First-principles data

* kagome Fe3Sn2 in R-3m, vacancy: Fe: two-component LDA, unrelaxed positron lifetime with Fe missing 192 ps